Simulation summary

alpha-Al2O3 in R-3c, vacancy of O next to a vacancy of O, charge +1, spin 1/2, about Ci symmetry, nucleus: Al with 5 O at 1.84 to 1.95 Å, with the most spin, mean of 2 alike; r²SCAN on HSE06 geometries; quadrupole coupling eQVzz/h of ²⁷Al: 6.33 MHz; net spin on the atom (in its Voronoi cell): 0.178 electrons
Si, aluminum-gold pair (Al$_{Si}$–Au$_{Si}$), charge +1, spin 1/2, about Cs symmetry, nucleus: Al with 3 Si at 2.42 to 2.44 Å and 1 Au at 2.56 Å, part of the defect, 3.98 Å from the atom with the most spin; r²SCAN on HSE06 geometries; quadrupole coupling eQVzz/h of ²⁷Al: 16.6 MHz; net spin on the atom (in its Voronoi cell): 0.014 electrons
AlN, nitrogen antisite on the aluminum site, charge +3, spin 1/2, about Cs symmetry, nucleus: Al with 4 N at 1.88 to 1.91 Å, 4.77 Å from the atom with the most spin, mean of 2 alike; DFT-HSE06 (remark: the sign means little, as η is near 1); quadrupole coupling eQVzz/h of ²⁷Al: 2.61 MHz; field-gradient asymmetry η: 0.96
α-quartz O$_2$Si, aluminum-boron pair (Al$_{Si}$–B$_{Si}$), charge -1, spin 1/2, about C1 symmetry, nucleus: Al with 4 O at 1.70 to 1.84 Å, part of the defect, 1.84 Å from the atom with the most spin; PBEsol on HSE06 geometries (remark: HSE06, which gave the structure, may spread the hole too far); quadrupole coupling eQVzz/h of ²⁷Al: 7.98 MHz; net spin on the atom (in its Voronoi cell): -0.003 electrons